Computed values

formula, space group, method, max. atomic spin moment ms [μ_B]
tetragonal Mn3Cs5O6, I-42d, DFT-r2SCAN, 4.280